Within PW91, Cu5CoPdMn (space group Pmm2) is found to have a formation energy from the elements of 0.04 eV atom⁻¹.